With HSE06 on r²SCAN geometries, we obtain for an O atom (bonded to 5 Zn; 2.52 Å from the defect) at interstitial H (charge -1; as H on metal; nearest metals Zn at 1.7 Å, Zn at 1.9 Å, Zn at 2.1 Å, Ga at 2.7 Å and Zn at 2.7 Å) in low-density non-crystalline InGaZnO4 (mass density 5.53 g/cm³) (remark: such values missed their lab check; a learned potential made the glass; usually not the lowest form at this charge) an electric quadrupole coupling constant C_Q of the O-17 nucleus of 3.29 MHz.